Calculated properties

crystal & space group & case & functional & result \\
\hline
C$_{4}$H$_{12}$F$_{4}$O$_{2}$S$_{2}$Sn$_{2}$ & P-1 & P = 4.5 GPa & rVV10 & theoretical band gap 3.7 eV \\
arsenic pentachloride & P6$_{3}$/mmc & - & LDA & lowest optical phonon frequency at Γ (imaginary shown as negative) -42.42 cm-1 \\
RuIr & Pmma & - & r²SCAN & average volume per atom 14 Å^3/atom \\
CsNaLaRuO6 & F-43m & - & BLYP & DOS near E$_{F}$ (about ±0.2 eV) 0.526 states/eV per atom \\